Calculated properties

W(NtBu)2(NMe2)2 adsorbed on bare Al(111), 0.69 intact molecules per nm²
functional: vdW-DF2
shortest bond from adsorbate N to surface Al: 2.06 angstrom